Simulation summary

At the EV93 level, As substituting for Se (next to 1 Cu and 1 Nb) in KCu2NbSe4 (Pm) (1 in 16) shows a net spin moment of the cell of 0.996 μB and a largest spin moment on one atom of 0.267 μB.

According to DFT (PBEsol), the rocksalt NdN(110) surface (3.5 Å film) has a density of states within about 0.2 eV of the Fermi level of 2.570 states/eV per atom, a spin polarisation near the Fermi level of 98.99 % and a largest spin moment on one atom of 2.787 μB.